Computed values

Formula  Case  Functional  Remark  Result
SiO2 on Si3N4  O vacancy (charge -1; spin moment 1 μB; 0.3 Å into the amorphous Si3N4 from the interface; nearest its centre are Si at 1.3 Å, Si at 1.5 Å and O at 2.1 Å) in a stack  PBEsol on HSE06 geometries  atoms' shifts narrowly missed their lab check; one small model of the interface; the carrier is trapped on other atoms nearby  change in initial-state Si 2p binding energy caused by the defect at one atom 1.3 Å from its centre -0.89 eV; change in initial-state Si 2p binding energy caused by the defect at one atom 1.5 Å from its centre -0.61 eV; change in initial-state O 1s binding energy caused by the defect at one atom 2.1 Å from its centre -0.64 eV; initial-state ΔBE(N 1s) due to the defect (single atom, lower ΔBE of 2 site types 2.5 Å from defect center) -0.91 eV; initial-state N 1s core-electron binding energy shift (ΔCEBE) induced by the defect on one atom lying 2.5 Å from its centre, the higher in value of 2 classes at that radius -0.40 eV; change in initial-state O 1s binding energy caused by the defect at one atom 2.6 Å from its centre -0.54 eV
HfO2 on SiO2/Si(001)  Si dangling bond (backed by two Si and one O) with Al in place of the Si (charge 0; 0.7 Å into the Si from the Si/SiO2 interface at the channel's upper face; nearest its centre are Al at 0.0 Å, O at 1.7 Å and Si at 2.4 Å) in a stack  PBEsol on HSE06 geometries  atoms' shifts narrowly missed their lab check; one small model of the interface  change in initial-state Si 2p binding energy caused by the defect at one atom 3.5 Å from its centre 0.08 eV; change in initial-state Si 2p binding energy caused by the defect at one atom 3.6 Å from its centre 0.17 eV; defect-induced Si 2p XPS binding energy shift in the initial-state approximation, averaged over 2 atoms located 3.8 Å from the center of the defect -0.07 eV; defect-induced Si 2p XPS binding energy shift in the initial-state approximation, averaged over 4 atoms located 4.0 Å from the center of the defect -0.03 eV; change in initial-state O 1s binding energy caused by the defect at one atom 4.0 Å from its centre -0.02 eV